Calculated properties

According to r2SCAN, a H interstitial adjacent to an Al-on-Mg substitution in periclase (MgO) (charge 0, Cs symmetry, local vibrational mode: the 3rd highest of 4) has a H→D isotope shift of the defect's harmonic vibrational frequency of -410.1 cm^-1, a harmonic H/D frequency ratio with the defect's H replaced by D of 1.377 and a ¹⁶O → ¹⁸O isotope shift of the harmonic frequency for an O atom 1.79 Å from the defect Al atom of -2.1 cm^-1.

According to r2SCAN, a Mg-on-Hf substitution adjacent to a C-on-O substitution in polar orthorhombic HfO2 in Pca21, #29 (charge +2, at a 3-fold site of O, C1 symmetry, local vibrational mode: the 3rd highest of 3) (remark: its lab check passed, but had no case like this; may lie within the host's longitudinal optical band) has a Δω_harm (¹²C→¹³C at defect C) of -5.0 cm^-1.

At the r2SCAN level, a vacant Ga site adjacent to an Al-on-Ga substitution in α-GaN (charge -1, C1 symmetry, local vibrational mode: the highest of 5, mainly a stretch of N-Al) shows a ν_harm(¹⁵N) − ν_harm(¹⁴N) for substitution of one N at a distance of 1.81 Å from the defect Al of -20.5 cm^-1.

According to r2SCAN, a Mn interstitial adjacent to B at a substitutional site in Si-I (charge 0, Cs but nearly C3v symmetry, local vibrational mode: the 2nd highest of 3) (remark: less sure, as it changed much in a smaller cell) has an isotopic shift Δν in the harmonic approximation (¹⁰B relative to ¹¹B at the B atom of the defect) of 17.5 cm^-1 and a change in harmonic wavenumber when one silicon-28 atom 2.13 Å from the defect's boron is replaced by silicon-30 of -2.4 cm^-1.

According to r2SCAN, a vacant C site adjacent to a B-on-Si substitution in 4H-SiC (4H polytype, charge 0, Cs symmetry, local vibrational mode: the highest of 2, mostly of atoms other than the defect's B, in a phonon gap) (remark: its lab check passed, but had no case like this) has an isotopic shift Δν in the harmonic approximation (¹⁰B relative to ¹¹B at the B atom of the defect) of 0.9 cm^-1.

According to r2SCAN, a Sn-on-Zn substitution adjacent to a Si-on-Zn substitution in zincite (ZnO) (charge +2, Cs symmetry, local vibrational mode: the 2nd highest of 6) (remark: its lab check passed, but had no case like this) has a harmonic vibrational frequency shift on substituting ³⁰Si for the defect's ²⁸Si of -12.5 cm^-1.

According to r2SCAN, Zr on Al's site next to interstitial N in wurtzite AlN in P63mc (charge 0, Cs symmetry, local vibrational mode: the only one) has a change in harmonic vibrational frequency on ¹⁵N labelling of the ¹⁴N atom of the defect of -16.3 cm^-1 and a ¹⁴N → ¹⁵N isotope shift of the harmonic frequency for an N atom 1.48 Å from the defect N atom of -16.9 cm^-1.

According to r2SCAN, a Zr-on-Y substitution adjacent to a Si-on-Y substitution in cubic Y2O3 in Ia-3, #206 (charge 0, C1 symmetry, local vibrational mode: the 2nd highest of 3, mainly a stretch of O-Si) (remark: its lab check passed, but had no case like this) has a harmonic vibrational frequency shift on substituting ³⁰Si for the defect's ²⁸Si of -8.9 cm^-1 and a ¹⁶O → ¹⁸O isotope shift of the harmonic frequency for an O atom 1.70 Å from the defect Si atom of -21.7 cm^-1.